Simulation summary

La6CoIrAu2 [P21/c] by DFT (r2SCAN) -> quadrupole coupling size (Ir) 229 MHz, highest NQR line (Ir) 123 MHz, field gradient Vzz (Au) -11.1 ×10²¹ V/m², field gradient's asymmetry (Au) 0.74, quadrupole coupling size (Au) 146 MHz, highest NQR line (Au) 79.7 MHz
HgK$_2$Se$_2$ [C2/m, No. 12] by r2SCAN+rVV10 -> quadrupole coupling size (Hg) 681 MHz, highest NQR line (Hg) 340 MHz
SrMgIrZn [R3m] by DFT (r2SCAN) -> field gradient Vzz (Ir) 12.3 ×10²¹ V/m², field gradient's asymmetry (Ir) 0.00, quadrupole coupling size (Ir) 243 MHz, highest NQR line (Ir) 121 MHz
4H-ZnS, mobile holes (h⁺) by HSE06 + spin-orbit coupling -> Seebeck coefficient at 300 K (doping 1e+18 per cm³) 549 μV/K, Seebeck coefficient at 300 K (doping 1e+19 per cm³) 354 μV/K, Seebeck coefficient at 300 K (doping 1e+20 per cm³) 178 μV/K, Seebeck coefficient at 300 K (doping 1e+21 per cm³) 61 μV/K
Li$_2$PdO$_2$(001) [Immm] on GeO$_2$(10-10) [P3$_1$21] by r2SCAN+rVV10 -> work of separation 1.01 J/m², shortest distance across 1.74 Å, interface dipole -1.03 eV
chalcopyrite AlCuSe$_2$, at the r2SCAN geometry by G0W0@r2SCAN, plus r2SCAN's shift by spin-orbit coupling -> calculated least direct gap 2.42 eV [expt.: band gap 2.67 eV (direct)]
Zn$_{0.5}$Cu$_{0.5}$WO$_4$ [P2/c, No. 13], statistically disordered mixed crystal by hybrid DFT (HSE06) (remark: The cell didn't keep the structure that is given, since it was strained by 5%, so its values are those of a distorted form) -> calculated band gap 3.4 eV
Al$_3$PdIr$_2$Sc$_3$ [P-62m, No. 189], Ir-193 Mossbauer data by DFT (r2SCAN) -> quadrupole splitting (Ir) 4.07 mm/s, field gradient Vzz (Ir) 26.4 ×10²¹ V/m², field gradient's asymmetry (Ir) 0.00
Ga$_2$IrRu [P4/mmm, No. 123] by DFT (r2SCAN) -> quadrupole coupling size (Ir) 130 MHz, highest NQR line (Ir) 64.9 MHz
SnSc$_2$C [R-3m, No. 166] by DFT (r2SCAN) -> daylight through a 10 nm film 28 %
Sr5O4 [I4/m] by r2SCAN shifted to the HSE06 gap -> direct absorption at 589 nm 34 per μm
Fe3RhIr2 [Cmmm], 193Ir Mössbauer spectrum by DFT (r2SCAN) -> quadrupole splitting (Ir) 0.25 mm/s, field gradient Vzz (Ir) 1.59 ×10²¹ V/m², field gradient's asymmetry (Ir) 0.30
ZnCuNiV [P4mm, No. 99] by r2SCAN + spin-orbit coupling -> magnetic anisotropy constant -0.060 MJ/m³, magnetic anisotropy energy -0.018 meV per magnetic atom
OsScBa$_2$O$_6$ [Fm-3m, No. 225] by r2SCAN + spin-orbit coupling -> magnetic anisotropy constant 2.85 MJ/m³, magnetic anisotropy energy 2.4 meV per magnetic atom
Ru$_3$LaBa$_2$O$_{12}$ [C2/m, No. 12] by DFT (r2SCAN) -> net magnetic moment 0.0 μB per atom
CuIrCa$_3$ [Pmmn, No. 59], Ir-193 Mossbauer data by DFT (r2SCAN) -> quadrupole splitting (Ir) 1.89 mm/s, field gradient Vzz (Ir) 11.9 ×10²¹ V/m², field gradient's asymmetry (Ir) 0.44
Zr–Ta–Y–Si glass (54 at.% Zr, 21 at.% Ta, 14 at.% Y and 11 at.% Si) by DFT (r2SCAN) (remark: a learned potential made the glass; the density missed its lab check) -> Young's modulus 71.429 GPa, mean coordination by solid-angle shells 12.057, mean bond length by solid-angle shells 3.164 Å
IrFe$_2$Si [F-43m, No. 216] by DFT (r2SCAN) -> universal anisotropy index 3.2
PbS [Pnma, No. 62] by HSE06 + spin-orbit coupling -> undoped conductivity over relaxation time (a, 600 K) 1.4e-05 ×10¹⁸ per Ω m s
2H-BaNiO3 [P63/mmc], F on O's site, in the growth that favours it most by r2SCAN with HSE06 band edges (remark: further charges may be stable) -> formation energy with Fermi level in mid gap 0.75 eV
Bi2ZnCoO6 [R3] by r2SCAN+U -> rms displacement at 298 K (O, c) 0.087 Å, rms displacement at 298 K (O, perpendicular to c) 0.084 Å
baryte (BaSO$_4$), 300 K by DFT (r2SCAN) -> median lifetime (heat carriers) 2.6 ps
Pt$_2$Ir$_2$Co$_3$ [C2/m, No. 12], Ir-193 Mossbauer data by DFT (r2SCAN) -> quadrupole splitting (Ir) 0.50 mm/s, field gradient Vzz (Ir) 2.85 ×10²¹ V/m², field gradient's asymmetry (Ir) 0.91
MgPuS2 [P-3m1] by DFT (r2SCAN) -> spin polarisation at Fermi level -34 %